crystal	space group	case	functional	result
marcasite-type RuTe2	Pnnm	-	QSGW	smallest direct gap from quasiparticle self-consistent GW 1.77 eV
Sc2TiN3	I4/mmm, No. 139	-	DFT (r2SCAN)	electrical resistivity of a square nanowire 8 nm wide at 300 K (r2SCAN, with any SOC correction) 25.4 micro-ohm cm; Drude relaxation time at 300 K (r2SCAN, with any spin-orbit correction) 10.6 fs; ρph(77 K) from Ziman's formula (r2SCAN, with any SOC correction) 1.50 micro-ohm cm; plasma frequency (r2SCAN, with any SOC correction) 5.00 eV; r2SCAN phonon-limited temperature coefficient of resistivity α at 300 K with any correction for spin-orbit coupling 0.447 % per K; maximum-to-minimum directional resistivity ratio from r2SCAN with any spin-orbit coupling correction 1.44
Sc2BiS	R-3m	-	DFT (r2SCAN)	cell volume per atom 22 A^3/atom
barium ferrate(112) surface	I4_1/a, No. 88	-	DFT (r2SCAN)	ionization potential 6.2 eV
MgCrVO4	Imma, No. 74	-	HSE06, on the structure from r²SCAN+U	clamped-ion dielectric permittivity ε(∞) 4.06
ScVO2(SeO3)2	P2_1/c, No. 14	element: Li	the filling of voids (a learned potential's choice of filling)	inserted Li per f.u. 1
In2AsSe	P4/mmm, No. 123	-	DFT (r2SCAN)	bulk elastic modulus 67 GPa
NiRhB(013) surface	Pnma, No. 62	nonmagnetic calculation	DFT (r2SCAN)	workfunction 5.0 eV
Cs2ZrW3O12	C2, No. 5	-	r²SCAN+rVV10	modulus of rigidity 56 GPa; Young's modulus (Y) 140 GPa
Sc4PtGe3(110) surface	Pmm2, No. 25	-	DFT (r2SCAN)	surface formation energy 1.1 J m⁻²
KCu(CO3)F	Pmc2_1, No. 26	-	DFT (r2SCAN)	modulus of rigidity 24 GPa; Young's modulus (Y) 63 GPa
Fe2O(SO4)2(021) surface	Cmce, No. 64	-	r²SCAN+U	surface formation energy 0.7 J m⁻²